Computed values

r²SCAN gives Z phase (CrNbN) (+1% uniaxial deformation along [110], cell otherwise fixed) a mean distance to the nearest neighbour of 2.078 Å, a shortest distance from Nb to its first shell of neighbours of 2.146 Å and a longest distance from Nb to its first shell of neighbours of 2.327 Å. PET-MAD-S 1.6 (machine-learned potential) gives KLaF4 in P4/mmm a shear modulus (Hill average) of 31.62 GPa, a Young's modulus (Hill average) of 80.36 GPa, an elastic constant C11 of 127.4 GPa, an elastic constant C12 of 39.59 GPa, an elastic constant C13 of 30.39 GPa and an elastic constant C33 of 83.44 GPa. r2SCAN+D3(BJ) gives C4H5N3Te in P-1 a density of 2.489 g/cm³, a mean distance to the nearest neighbour of 1.204 Å, a lattice constant a of 6.472 Å, a lattice constant b of 6.779 Å, a lattice constant c of 7.415 Å and a mean distance from the Te site to its 2 nearest neighbours of 2.135 Å. mBEEF gives Ni2TaCd in P4/mmm a formation energy of -0.1 eV/atom. SevenNet-0 (machine-learned potential) predicts that MgZnZr2P4O16 in C2/m has a formation energy of -2.6 eV/atom. r²SCAN gives lutetium scandate (LuScO3) in R3c a bulk modulus of 171 GPa. r²SCAN gives Cu5Pt3 in I-4m2 a formation energy of -0.2 eV/atom. PBEsol predicts that an atomically thin sheet of indium monoselenide (InSe) (uniaxial strain εxx = -0.8%, x ∥ shortest lattice vector) has a theoretical smallest direct gap of 1.782 eV. SG4 predicts that BaPtZn3 in Pm-3m has a bulk modulus of 71 GPa. DD-r2SCANH predicts that C2H8IN in C2/m (external pressure of 1.5 GPa) has a theoretical smallest direct gap of 7.355 eV. r²SCAN gives rock-salt YN in Fm-3m (+1.6% biaxial strain in the (110) plane, other dimensions held) an energy relative to the unstrained cell of 9.232 meV/atom and a mean in-plane stress, positive in tension of 6.364 GPa. PBEsol predicts that Ni6CrSb in P4/mmm has a formation energy of -0.1 eV/atom. MS-PBEl gives GaTa2Si in P63/mmc a theoretical band gap of 0.0 eV. r²SCAN gives MgUBa2S6 in Fm-3m a theoretical band gap of 0.7 eV. HSE12s gives Ca4Sb2S in I-42d (biaxial ε∥ = +0.5%, (001) plane) a theoretical band gap of 1.7 eV. HSE06 predicts that AgCuY2Se4 in Pm (biaxial ε∥ = -2.4%, (001) plane) has a theoretical smallest direct gap of 2.342 eV. PBEsol gives Al2IrMn2B2 in Cmmm a volume of 10 Å³/atom. MACE-MPA-0 (machine-learned potential) predicts that Ni2CuIn2 in P-3m1 has an elastic constant C44 of 45.02 GPa, a Poisson's ratio (Hill average) of 0.357, a longitudinal speed of sound in a polycrystal of 4.074 km/s, a transverse speed of sound in a polycrystal of 1.924 km/s and an elastic Debye temperature of 253.6 K. LDA gives HfPt2Se5Te in P3m1 (remark: doubtful: it includes the strain energy of another functional's geometry) a formation energy of -0.6 eV/atom. rev-vdW-DF2 gives anti-CdI2-type tantalum hemicarbide (remark: without LO-TO splitting) a highest zone-center phonon frequency of 653 cm-1. GW (G0W0@r2SCAN) predicts that hexaiododisilane (SiI3) in R-3 has a theoretical band gap of 5.1 eV. PBEsol predicts that Ti2MnFe in Fm-3m has a net magnetic moment of 0.1 μB/atom. PBEsol+DMFT predicts that Ba3Ni2O6 in I4/mmm (-2.4% biaxial strain in the (100) plane) has a largest lasting moment of a d shell in the paramagnet of 0.876 μB, a largest instantaneous moment of a d shell of 1.464 μB and a mass enhancement of the quasiparticles of 2.677. SevenNet-0 (machine-learned potential) predicts that InLi2RbF6 in R-3 has a shear modulus (Hill average) of 11.43 GPa, a Young's modulus (Hill average) of 30.20 GPa, a Poisson's ratio (Hill average) of 0.321, a longitudinal speed of sound in a polycrystal of 3.639 km/s, a transverse speed of sound in a polycrystal of 1.867 km/s and an elastic Debye temperature of 244.0 K.